Crystal & Functional & Entropy of the singlet transition state for step 1 of 2 relative to the separated reactants at 298 K and 1 bar [J/(mol K)] & Zero-point energy contribution to the transition-state enthalpy relative to the separated reactants (singlet pathway, step 1 of 2) [kJ/mol] \\
\hline
gas-phase protolysis Pt(MeCp)(CH3)2Cl + HCl → Pt(MeCp)(CH3)Cl2 + CH4 & ωB97X-D3(BJ) & -152.7 & 1.1 \\